DFT results

formula & symmetry & theory & rigidity modulus [GPa] & Young's modulus of elasticity [GPa] \\
\hline
Sr$_{2}$Rh$_{3}$ & Cmce, orthorhombic & r²SCAN & 28 & 75 \\
Pd$_{13}$Al$_{2}$ & C2/m, monoclinic & PBEsol & 53 & 146 \\
LiRh$_{2}$Zn$_{3}$ & Cmmm, orthorhombic & r²SCAN & 56 & 148 \\
Ti$_{2}$NiRhSb$_{2}$ & R3m, rhombohedral & r²SCAN+rVV10 & 51 & 136 \\